{"compound": "Rh(hfac)(CO)2/H2 thermal ALD process for Rh on Rh(211)", "system": "doses: 10 Pa for 2 s then 100 Pa for 10 s, with 5 s purges, hfac: hexafluoroacetylacetonate", "method": "a mean-field microkinetic model on RPBE//rev-vdW-DF2 (worse than guessing on published processes)", "remark": "this model missed its lab check; every site acts as a step edge in the model; the precursor already loosens a ligand as it lands; the model has no sink for the precursor's carbon, so any that stays limits growth; no growth of Rh; that may be false, as this functional puts deposition too far uphill; the cycles swing, perhaps falsely, and their mean is taken", "net growth per cycle (GPC) of Rh at 100 °C [atoms/nm²]": 0.050}
{"compound": "alpha-quartz GeO2", "space_group": "P3121", "system": "Al on Ge's site, charge 0, spin 1/2, about C1 symmetry, nucleus: O with 1 Ge at 1.82 Å and 1 Al at 1.87 Å, with the most spin", "method": "HSE06", "remark": "HSE06, which gave the structure, may spread the hole too far", "smallest-magnitude principal value of the ¹⁷O hyperfine tensor [MHz]": 73.2, "¹⁷O principal hyperfine coupling constant (middle by magnitude) [MHz]": 75.7, "¹⁷O A-tensor eigenvalue of largest magnitude [MHz]": -290, "A_iso^core(¹⁷O) [MHz]": 103}
{"compound": "gas-phase intermediate on the protolysis route from Pt(OH)F5 + H2O to Pt(OH)2F4 + HF", "system": "triplet, whose only reacting bonds are the old Pt-F and the new H-F", "method": "PBE0-D3(BJ)//ωB97X-D3(BJ)", "remark": "not checked against measurements; strong spin-orbit coupling is left out", "ΔH(298 K) relative to separated reactants [kJ mol⁻¹]": 35.0}
{"compound": "interstitial O near the Si2N2O/Si(001) interface", "system": "distance to interface 1 = 4.4 Å, in a-Si2N2O, CN(Si) = 2 at q = 0, CN(Si) = 3 at q = -2", "method": "TASK", "remark": "one site in one model; one charge is only metastable; includes a wider rearrangement of the stack; the same calculation in HSE06 missed its lab check", "Fermi energy relative to the Si VBM at which charge states 0 and -1 are equally stable [eV]": 2.13}